Simulation summary

crystal  system  functional  remark  BDE at 0 K [eV]
the gas-phase dissociation MoCl2(OMe) → MoCl(OMe) + Cl  -  CCSD(T)//ωB97X-D3(BJ)  not checked against measurements  4.19
RhFCl → RhCl + F (gas phase)  -  B2GP-PLYP-D3(BJ)//ωB97X-D3(BJ)  not checked against measurements  3.90
gas-phase dissociation GeH2(NMe3) → GeH(NMe3) + H  -  ωB97M-V//ωB97X-D3(BJ)  not checked against measurements  3.03
gas-phase dissociation WOCl4(SMe2) → WOCl3(SMe2) + Cl  -  B2GP-PLYP-D3(BJ)//ωB97X-D3(BJ)  not checked against measurements  2.53
HfHCl → HfH + Cl (gas phase)  -  ωB97M-V//ωB97X-D3(BJ)  not checked against measurements; spin-contaminated  5.19
gas-phase dissociation MoCp2Br → MoCp2 + Br  -  ωB97M-V//ωB97X-D3(BJ)  not checked against measurements  2.87
the gas-phase dissociation ReO2F → ReOF + O  -  B2GP-PLYP-D3(BJ)//ωB97X-D3(BJ)  not checked against measurements  7.15
WSCl4 → WSCl3 + Cl (gas phase)  -  B2GP-PLYP-D3(BJ)//ωB97X-D3(BJ)  not checked against measurements  3.10
the gas-phase dissociation TiCl2I → TiClI + Cl  -  B2GP-PLYP-D3(BJ)//ωB97X-D3(BJ)  not checked against measurements  4.44
the gas-phase dissociation SH(NEt2) → SH + NEt2  -  PBE0-D3(BJ)//ωB97X-D3(BJ)  not checked against measurements  2.41
gas-phase dissociation RuMe(CO)2 → RuMe(CO) + CO  -  r2SCAN-D4//ωB97X-D3(BJ)  not checked against measurements  1.94
the gas-phase dissociation Ni(CO)(CNMe) → Ni(CO) + CNMe  CNMe: methyl isocyanide  r2SCAN-D4//ωB97X-D3(BJ)  not checked against measurements  2.35
WSCl3 → WSCl2 + Cl (gas phase)  -  PBE0-D3(BJ)//ωB97X-D3(BJ)  not checked against measurements; a ground state's spin is unsure  3.83
reaction Mo(OH)4(g) → Mo(OH)3(g) + OH(g)  -  CCSD(T)//ωB97X-D3(BJ)  not checked against measurements  3.58
the gas-phase dissociation BMe2I → BMeI + CH3  -  CCSD(T)//ωB97X-D3(BJ)  not checked against measurements  4.39
gas-phase dissociation Nb(NtBu)Br2 → NbBr2 + NtBu  -  PBE0-D3(BJ)//ωB97X-D3(BJ)  not checked against measurements  5.25
gas-phase dissociation Ir(allyl)(CO)2 → Ir(CO)2 + allyl  -  ωB97M-V//ωB97X-D3(BJ)  not checked against measurements  3.35
the gas-phase dissociation GaMe(PH3) → Ga(PH3) + CH3  -  CCSD(T)//ωB97X-D3(BJ)  not checked against measurements  2.60
the gas-phase dissociation ZnH(SiMe3) → Zn(SiMe3) + H  -  B2GP-PLYP-D3(BJ)//ωB97X-D3(BJ)  not checked against measurements  3.08
RhCl(PF3)2 → Rh(PF3)2 + Cl (gas phase)  -  PBE0-D3(BJ)//ωB97X-D3(BJ)  not checked against measurements  3.65
the gas-phase dissociation BH2(vinyl) → BH2 + C2H3  -  r2SCAN-D4//ωB97X-D3(BJ)  not checked against measurements  4.70
gas-phase dissociation CrCp2 → CrCp + Cp  -  PBE0-D3(BJ)//ωB97X-D3(BJ)  not checked against measurements  3.71
gas-phase dissociation Mo(CO)3(CNMe) → Mo(CO)2(CNMe) + CO  CNMe: methyl isocyanide  B2GP-PLYP-D3(BJ)//ωB97X-D3(BJ)  not checked against measurements  1.90
the gas-phase dissociation SnH3(iPr) → SnH2(iPr) + H  -  PBE0-D3(BJ)//ωB97X-D3(BJ)  not checked against measurements  3.09